Simulation summary

Compound  Symmetry  System  Method  Remark  net spin moment [μB per atom]
monoclinic Cr3AgO8  C2/m  -  PBEsol  -  0.25
HfMnO4  P21/c  -  r2SCANh  -  0.00
tetragonal EuCu2Si2  I4/mmm  at 8 GPa  PBEsol  -  1.33
PdNi6Co2In3  P3m1  -  MS1  -  0.44
cubic Cs2MnI6  Fm-3m  -  HSEsol  -  0.33
monoclinic Cr3WTi2C6  C2/m  -  BEEF-vdW  -  0.41
monoclinic C16H24Br4CuN2  C2  -  r2SCAN  -  0.02
tetragonal CoAl4Ni2Cu  P4mm  -  PBEsol  -  0.06
tetragonal Fe2Co3Cu3  P-4m2  -2% uniaxial strain along [110]  PBEsol  -  1.25
cubic MoMnFeZn  F-43m  -3% biaxial strain in the (001) plane  PBEsol  -  0.21
orthorhombic ZrCrSb  Pnma  +0.8% uniaxial strain along [010]  r2SCAN  -  0.00
tetragonal Co4Pd  I4/mmm  +1.5% biaxial strain in the (100) plane  PBEsol  -  1.44
MnFeSe2  P-4m2  -1.5% uniaxial strain along [001]  HSE06+D3(BJ)  -  1.75
tetragonal Ta2MoPd9  P4/mmm  +3.6% biaxial strain in the (001) plane  r2SCAN  -  0.34
Mn5Si2Al  I4/mmm  -  HSE03  doubtful: it relaxed to a cell whose proportions differ from the given one's by over 8%  2.43
MnNi6Ga  P4/mmm  -  PBEsol  -  0.63
trigonal V2CoNi2Si4  P3m1  -  vdW-DF-cx  -  0.16
tetragonal CoCu2Al3  P4/mmm  -  PBEsol  -  0.07
tetragonal Fe2Rh5Pd  I4/mmm  -  r2SCAN  -  0.00
monoclinic HfMnAu6  C2/m  +3.6% uniaxial strain along [010]  HISS  -  0.58
CsK2RhO2  I4/mmm  -  LDA  -  0.33
rhombohedral TiRhCoGe  R3m  +1.6% biaxial strain in the (0001) plane, other dimensions held  PBEsol  -  0.00
Ti5Au7  C2/m  -  PBEsol  -  0.06
orthorhombic NiOBr  Pmmn  on the lattice of TiOBr  r2SCAN+rVV10  -  0.33
tetragonal SrRhAg2F8  I-4m2  at 8 GPa  HSE06  -  0.08
monoclinic CoIrPt2Cu2  C2/m  -  LDA  -  0.40
tetragonal La2MnIr4As3  P-4m2  -  r2SCAN  not the ground state  0.40
Cd2CrAl3O8  R-3m  +3.38% shear strain between [11-20] and [0001]  HLE17  -  0.21
rhombohedral O  R-3m  at 1.5 GPa  LC-ωPBE  -  1.00
tetragonal ZrFe2In5  I4/mmm  -  PBEsol  -  0.53
hexagonal MnTe  P63/mmc  -  PBEsol+SOC  not the ground state  1.84
tetragonal CeAu4ZnGa  I-4m2  -  r2SCAN  -  0.14